Calculated properties

Q: What does PET-OMat-S (machine-learned potential) give for Cr2Nb2C3Si in P3m1, No. 156 (under biaxial strain of +0.5% in the (0001) plane)?
A: The energy relative to the unstrained cell is 0.555 meV/atom and the mean in-plane stress, positive in tension is 1.565 GPa.

Task: estimate the PBEsol result for Ni2Cu3 in C2/m, No. 12 (-1% axial strain in the [100] direction).
Answer: energy relative to the unstrained cell 0.949 meV/atom and uniaxial stress, positive in tension -2.707 GPa

Q: What does PBE give for Si2GeO6 in C222, No. 21 (+1.6% axial strain in the [100] direction)?
A: The energy relative to the unstrained cell is 1.335 meV/atom and the uniaxial stress, positive in tension is 1.937 GPa.

Q: What does MACE-MPA-0 (machine-learned potential) give for IrCo3Si4 in R3, No. 146 (shear strain of +4.5% between the [0001] and [1-100] directions)?
A: The energy relative to the unstrained cell is 8.547 meV/atom and the shear stress is 5.327 GPa.